{"compound": "SiFI on Ni-terminated δ-Ni2Si(100), indexed with b < a < c", "method": "rev-vdW-DF2", "remark": "this method missed its lab check; an adsorbate has partly split", "formation energy (against HF(g), SiH4(g), HI(g) and H2(g)) [eV]": -3.74}
{"compound": "hydrogenated amorphous silicon, with 10% H (modelled as H12Si108)", "system": "one H2O molecule", "method": "transition-state theory on r2SCAN on r2SCAN+rVV10 geometries", "remark": "not checked against measurements; a learned potential made the glass; may hold only below about 10^4 Pa; for the intact gas, which may also react with the glass; uncertain by an order of magnitude or more; a real film may be far more permeable; in some cells the gas is partly an ion, which semilocal DFT favours, or a lower path may be missing, or what the saddle joins is unconfirmed, or one of the path's saddles is unconfirmed, so the barrier may be too low", "log10 of the permeability in mol/(m s Pa) (dilute gas, 25 °C, median over 5 cells)": -63.4}
{"compound": "amorphous Al2SiO5", "system": "reaction Si-O + HF → Si-F + H-O of one molecule with one Si-O bond, at one 1.61 Å bond picked for a low product, with the attacked Si bonded to 4 O, and the leaving O to 1 Si and 1 Al at an angle of 155° to the bond", "method": "PBE0-D3(BJ) on r2SCAN+rVV10 geometries", "remark": "a learned potential made the glass", "computed gap of the cell at Γ (before the molecule comes) [eV]": 6.47}
{"compound": "gaseous Hf(NMe2)3(NEtMe)", "system": "name: tris(dimethylamido)(ethylmethylamido)hafnium", "method": "ωB97M-V without VV10//ωB97X-D3(BJ)", "dipole moment [D]": 0.39}
{"compound": "one Pt adatom on a free-standing one-layer h-BN sheet with a single B vacancy whose 3 rim atoms are O in place of the host atoms", "method": "RPBE on r2SCAN+rVV10 geometries", "remark": "not checked against measurements", "barrier to pass through the sheet from where it lands [eV]": 2.22}
{"compound": "half-Heusler MgNiBi", "method": "RPBE + Boltzmann transport", "remark": "the same calculation in r2SCAN missed its lab check", "phonon-limited resistivity at 295 K [μΩ cm]": 11.4, "phonon-limited resistivity at 373 K [μΩ cm]": 14.7, "phonon-limited resistivity at 673 K [μΩ cm]": 27.3}
{"compound": "amorphous InGaZnO4 of low density (4.75 g/cm³)", "system": "O atom (bonded to 2 Ga and 1 Zn; 3.15 Å from the defect) at interstitial H (charge +1; as a hydroxyl; nearest metals Ga at 2.4 Å, In at 2.7 Å, Ga at 3.3 Å, Zn at 3.5 Å and Ga at 3.7 Å)", "method": "r2SCAN", "remark": "such values missed their lab check; a learned potential made the glass", "quadrupole coupling C_Q of ¹⁷O [MHz]": 4.84, "field-gradient asymmetry η": 0.26}
{"compound": "Cu(111) under a methylated silica monolayer that faces it with 2 methyl groups and 2 hydroxyl groups per Si8O12 cell", "system": "a model of a low-k dielectric", "method": "r2SCAN", "remark": "not checked against measurements; an idealized interface", "work of adhesion [J/m²]": 0.068}
{"compound": "gas-phase reaction Sn(nPr)Cl3 → SnCl3 + nPr", "method": "a collision-limit estimate on r2SCAN-D4//PBE0-D3(BJ)", "remark": "not checked against measurements", "log10 of an upper bound on the high-pressure rate constant in s⁻¹ (200 °C)": -7.4, "log10 of an upper bound on the high-pressure rate constant in s⁻¹ (300 °C)": -2.6, "log10 of an upper bound on the high-pressure rate constant in s⁻¹ (400 °C)": 0.7}
{"compound": "Ni-doped polar orthorhombic Hf0.5Zr0.5O2 (Pca2₁) with Ni on 6.25% of cation sites and charge-compensating vacancies on 3.12% of O sites", "system": "zero stress, single Hf15Zr15Ni2O62 SQS, single domain, axis 1 ∥ long axis, axis 3 ∥ P (fluorite reference)", "method": "HSE06", "remark": "not checked against measurements", "elastic constant C11 [GPa]": 335, "elastic constant C22 [GPa]": 384, "elastic constant C33 [GPa]": 396, "elastic constant C23 [GPa]": 131, "elastic constant C13 [GPa]": 102, "elastic constant C12 [GPa]": 131}
{"compound": "wurtzite AlN", "space_group": "P63mc", "system": "P on Al's site, charge -2, P relaxed off the site, no free-carrier scattering, 1e20 defects/cm³, averaged over directions", "method": "PBEsol (partly with r2SCAN force constants) + T-matrix and Boltzmann transport", "remark": "the same calculation in r2SCAN missed its lab check on dopants that give free carriers; the defect's scattering is probably a little low", "reduction of the lattice thermal conductivity at 300 K [%]": 73, "added thermal resistivity at 300 K [m K/kW]": 8.7}
{"compound": "peroxo defect of charge +2 arising from hole self-trapping in noncrystalline In-Zn oxide (In:Zn molar ratio 1:1)", "system": "on atoms within a few Å of an O site at the top of the valence band, originally bonded to Zn at 2.00 Å, In at 2.09 Å, Zn at 2.09 Å, In at 2.17 Å", "method": "HISS", "remark": "a learned potential made the glass; not checked against measurements, and a related check on crystals missed; one site in one model", "transition level below conduction band (+2/0) [eV]": 1.29, "transition level above valence band (+2/0) [eV]": 1.46}
{"compound": "SiO2(101) (α-cristobalite, single SiOH: 4.9 nm⁻²)", "system": "surface O atom (bonded to H and Si, and to Hf of the adsorbate; level with the adsorbate-free surface's top heavy atom) beside the adsorbed product of the step O-Hf(OMe)3* + H2S → O-Hf(OMe)2(SH)* + MeOH (earlier: Hf(OMe)4 monomer binds at O-H and loses OMe as MeOH), 0.61 nm⁻² coverage", "method": "r2SCAN ΔSCF on r2SCAN+rVV10 geometries", "remark": "its lab check passed, but had no case like this; the product may have lower forms", "core-level O 1s binding energy (from the vacuum level of the adsorbate-free surface, calibrated to one measured line) [eV]": 539.38, "core-level O 1s binding-energy shift (relative to the substrate's own line) [eV]": 1.40, "initial-state part of the O 1s shift (relative to the substrate's own line) [eV]": 1.25, "final-state (screening) part of the O 1s shift (relative to the substrate's own line) [eV]": 0.15}
{"compound": "CsCl-type TiRe", "system": "r2SCAN-relaxed structure", "method": "PBEsol", "product ρλ of resistivity and mean free path (constant mean free path) [×10⁻¹⁶ Ω m²]": 6.27}
{"compound": "m-zirconia", "system": "vacancy on the O sublattice, +2 charge state at the 4-fold coordinated O site, 1 × 10²⁰ defects per cm³, phonon scattering by free carriers omitted, cell with a < b < c", "method": "HSE06 (partly with r2SCAN force constants) + T-matrix and Boltzmann transport", "remark": "the same calculation in r2SCAN missed its lab check on dopants that give free carriers; the defect's scattering is probably a little low; the host's anharmonic force constants fit less well than usual; a lower structure may have been missed; this charge state may not be the stable one", "lattice thermal conductivity at 300 K (along a) [W/(m K)]": 9.25, "lattice thermal conductivity at 300 K (along b) [W/(m K)]": 10.8, "lattice thermal conductivity at 300 K (perpendicular to a and b) [W/(m K)]": 8.13}
{"compound": "gaseous MgCl(OiPr)", "method": "PBE0-D3(BJ)", "dipole moment [D]": 1.74, "HOMO energy [eV]": -7.39, "computed HOMO-LUMO gap [eV]": 5.98, "zero-point energy [kJ/mol]": 260.0, "standard entropy at 298 K [J/(mol K)]": 381, "harmonic wavenumber of the strongest infrared band [cm-1]": 1270}